DFT results

When LiBC4N4 (lithium tetracyanoborate) (P-43m) is calculated with DFT (PBEsol), the formation energy from the elements is 0.04 eV/atom. When RbNaLi2Te2 (P4mm) is calculated with DFT-LDA, the formation energy from the elements is -1.09 eV/atom. When alpha-AuTi3 (Pm-3m) is calculated with MACE-MPA-0 (machine-learned potential), the formation energy from the elements is -0.23 eV/atom. We ran r2SCAN meta-GGA on the magnesium zinc tungsten oxide MgZn2WO6 (R3) and found that its formation energy from the elements is -2.18 eV/atom. We ran r2SCAN meta-GGA on Sc3As2S (P-3m1) and found that its formation energy from the elements is -1.82 eV/atom. When the Mg-Au-Ag compound Mg2AuAg (Fm-3m) (starting from the Fm-3m structure) is calculated with DFT-LDA (remark: doubtful: it includes the strain energy of another functional's geometry), the formation energy from the elements is -0.46 eV/atom. We ran DFT (PBEsol) on Sn2Hg2ZnS5 (I-4m2) and found that its formation energy from the elements is -0.28 eV/atom. We ran r2SCAN meta-GGA on Al4SbN3 (P2_1) and found that its formation energy from the elements is -0.90 eV/atom. When Rh2ZnIn (P4/mmm) is calculated with DFT-LDA, the formation energy from the elements is -0.44 eV/atom. We ran DFT (PBEsol) on the Sc-Pt-Zn compound ScPt2Zn (P4/mmm) and found that its formation energy from the elements is -0.95 eV/atom. When the scandium indium tungsten nitride ScInW2N6 (Pm) is calculated with r2SCAN meta-GGA, the formation energy from the elements is -0.66 eV/atom. We ran HSE06 hybrid DFT on LaAgSeS (P3m1) and found that its formation energy from the elements is -1.52 eV/atom. When the V-Pt compound VPt5 (P4/mmm) is calculated with MACE-MPA-0 (machine-learned potential), the formation energy from the elements is -0.26 eV/atom. When ZnCdHg2SeTe3 (Pmm2) is calculated with N12, the formation energy from the elements is -0.27 eV/atom. We ran r2SCAN meta-GGA on the Hf-Zr-Ni-Al compound HfZrNi4Al2 (P-6m2) and found that its formation energy from the elements is -0.65 eV/atom. When the Ag-Cu compound Ag2Cu3 (R-3m) is calculated with LAK, the formation energy from the elements is 0.17 eV/atom.